Task: estimate the LDA result for polar orthorhombic (Pca21) Hf0.5Zr0.5O2 with Be on 3.12% of the cation sites and compensating vacancies on 1.56% of the O sites ((001) film at 0% biaxial strain, one quasi-random Zr16Hf15BeO63 cell, uniform polarization reversal with the polar and spacer layers swapping roles) (remark: the same calculation in r2SCAN+rVV10 missed its lab check; real films switch at far lower fields).
Answer: intrinsic coercive field from the path's steepest slope (forward) 10.4 MV/cm and intrinsic coercive field from the path's steepest slope (backward) 9.9 MV/cm

Task: estimate the r2SCAN+rVV10 result for polar orthorhombic (Pca21) ZrO2 ((011) film at +2% biaxial strain, uniform polarization reversal with oxygen crossing the cation planes, through Pbcm) (remark: this method missed its lab check; real films switch at far lower fields).
Answer: intrinsic coercive field from the path's steepest slope (forward) 13.1 MV/cm and intrinsic coercive field from the path's steepest slope (backward) 13.1 MV/cm

Task: estimate the r²SCAN result for Zn-Ti co-doped wurtzite GaN with 8.33% Zn and 8.33% Ti on the cation sites ((0001) film at -2% biaxial strain, one quasi-random Ga40Zn4Ti4N48 cell, uniform polarization reversal through the layered hexagonal structure) (remark: the same calculation in r2SCAN+rVV10 missed its lab check; real films switch at far lower fields).
Answer: intrinsic coercive field from the path's steepest slope (forward) 44.8 MV/cm and intrinsic coercive field from the path's steepest slope (backward) 43.8 MV/cm

Q: What does r2SCAN+rVV10 give for w-Al<sub>0.75</sub>Sc<sub>0.25</sub>N:(Be,O) with Be substituting 8.33% of cations and O substituting 8.33% of anions (stress-free, one quasi-random Al32Sc12Be4N44O4 cell, uniform polarization reversal through the layered hexagonal structure) (remark: this method missed its lab check; real films switch at far lower fields)?
A: The intrinsic coercive field from the path's steepest slope (forward) is 16.1 MV/cm and the intrinsic coercive field from the path's steepest slope (backward) is 15.4 MV/cm.

Q: What does PBEsol give for wurtzite GaN with Sr on 4.17% of the cation sites and Sn on 4.17% of the cation sites (stress-free, one quasi-random Ga44Sr2Sn2N48 cell, uniform polarization reversal through the layered hexagonal structure) (remark: the same calculation in r2SCAN+rVV10 missed its lab check; real films switch at far lower fields)?
A: The intrinsic coercive field from the path's steepest slope (forward) is 37.6 MV/cm and the intrinsic coercive field from the path's steepest slope (backward) is 37.3 MV/cm.

Q: What does r2SCAN+rVV10 give for polar orthorhombic (Pca21) HfO2 with Ti on 12.5% of the cation sites ((111) film at -2% biaxial strain, one quasi-random Hf28Ti4O64 cell, uniform polarization reversal through the tetragonal structure) (remark: this method missed its lab check; the tetragonal structure is distorted; real films switch at far lower fields)?
A: The intrinsic coercive field from the path's steepest slope (forward) is 11.8 MV/cm and the intrinsic coercive field from the path's steepest slope (backward) is 12.8 MV/cm.

Task: estimate the LDA result for Hf<sub>0.5</sub>Zr<sub>0.5</sub>O<sub>2</sub> in the polar orthorhombic Pca2_1 phase ((011) film at +2% biaxial strain, one quasi-random Hf16Zr16O64 cell, uniform polarization reversal with oxygen crossing the cation planes, through Pbcm) (remark: the same calculation in r2SCAN+rVV10 missed its lab check; real films switch at far lower fields).
Answer: intrinsic coercive field from the path's steepest slope (forward) 15.6 MV/cm and intrinsic coercive field from the path's steepest slope (backward) 15.9 MV/cm